r2SCAN+rVV10 predicts that two layers of pseudomorphic W on Ru(0001) (remark: the added element's arrangement is assumed) has an electron work function of 5.56 eV.

r2SCAN+rVV10 predicts that the etch step *OH + *OH → *O + H2O(g) (H2O forming from OH and a neighbouring OH; once the site has reacted with 2 HCl) on pristine (110) facet of rutile-phase GeO2 (A_cell = 1.07 nm²) (remark: not checked against measurements; a better way to the gas may need less; sensitive to the slab's thickness) has an E_des of the gaseous product of 1.98 eV.

r2SCAN meta-GGA predicts that diffusion of the N vacancy along the Σ3 (112)[1-10] symmetric tilt grain boundary in rock-salt TiN (remark: not checked against measurements) has a ΔE_seg (reference: same defect in bulk TiN, negative = segregation favored) of -0.43 eV.

r2SCAN meta-GGA predicts that an extra K atom in amorphous W36Si14N50 (relaxed from the largest voids, mean over sites) (remark: this method missed its lab check; a learned potential made the glass; the glass settled further at some sites; other atoms move most in some hops; single hops understate the barrier to diffusion) has an Em of the easiest single hop of 2.67 eV and a dissolution energy at the saddle point of the lowest-barrier hop, relative to bulk K of 2.62 eV.

PBE0-D4//rev-vdW-DF2 predicts that solid C2F6Te2 (SMILES FC(F)(F)[Te][Te]C(F)(F)F) (molecular crystal, space group P21/c, 4 formula units per primitive cell) (remark: the same calculation in rev-vdW-DF2 missed its lab check on differences between like compounds) has an electronic energy change on sublimation (no vibrational terms) of 70.3 kJ/mol, a ΔH_sub(298 K) of 65.8 kJ/mol and a D4 dispersion correction to the static sublimation energy of 71.4 kJ/mol.

r2SCAN meta-GGA predicts that Ga on As's site near the interface of HfO2 on GaAs(110) (5.2 Å into the GaAs from interface 1, the upper (110) face of GaAs against HfO2, at a site bonded to 4 Ga) (remark: one site in one model; the same calculation in HSE06 missed its lab check) has a thermodynamic charge transition level ε(0/-1) referenced to the GaAs valence band maximum of 0.16 eV and a thermodynamic charge transition level ε(-1/-2) referenced to the GaAs valence band maximum of 0.43 eV.

r2SCAN+rVV10//rev-vdW-DF2 gives the elementary step Ru(C2H5)Cl3* → Ru(C2H4)Cl3* + H* at the Al/Ru-terminated (110) surface of RuAl (remark: this method puts whole depositions too far uphill; the slab's lower magnetic state isn't used) a ΔEr (each adsorbed species calculated separately) of -0.35 eV.

transition-state theory with Eckart tunneling on r2SCAN-D4//ωB97X-D3(BJ) gives the gas-phase reaction WO(NH2)2F2 + NH3 → WO(NH2)3F + HF (remark: the same calculation in ωB97M-V missed its lab check on rates) a log10(k∞/cm³ molecule⁻¹ s⁻¹) at 100 °C of -18.7, a log10(k∞/cm³ molecule⁻¹ s⁻¹) at 200 °C of -17.6, a log10(k∞/cm³ molecule⁻¹ s⁻¹) at 300 °C of -16.8 and a log10(k∞/cm³ molecule⁻¹ s⁻¹) at 400 °C of -16.3.